First-principles data

| Crystal | Case | Method | Remark | Mean Ta 4f initial-state CLS with respect to the average line position 3–5.5 Å from the metal in a-Ta2O5 [eV] | Ta 4f ΔBE (initial state, min) vs. the a-Ta2O5 average at 3–5.5 Å from the metal [eV] | Maximum Ta 4f initial-state CLS with respect to the average line position 3–5.5 Å from the metal in a-Ta2O5 [eV] |
|---|---|---|---|---|---|---|
| Ta2O5 (amorphous) contacted on both sides by TiN(001) | model's 8 Ta atoms bonded to five O and one N in the amorphous Ta2O5 in a stack | PBEsol on r²SCAN geometries | atoms' shifts narrowly missed their lab check; one small model of the interface; the shift's zero is unsure by a few tenths of an eV | -0.15 | -0.42 | 0.16 |